First-principles data

We ran optB86b-vdW on PdSn7F32 (P4/mmm) and found that its V/N is 13.2 A^3/atom.
We ran DFT-r2SCAN on semi-Heusler copper manganese antimonide and found that its V/N is 18.8 A^3/atom.